DFT results

With DFT (r2SCAN), we obtain for a free-standing (110) nanofilm (thickness 0.7 nm) of cubic tantalum metal [Im-3m] (3 atomic layers, with 6.5 Cl atoms/nm² adsorbed in an ordered layer on the top face) (remark: not checked against measurements) an adsorption energy per Cl atom (against ½ Cl2, negative if bound, without zero-point energy) of -3.47 eV.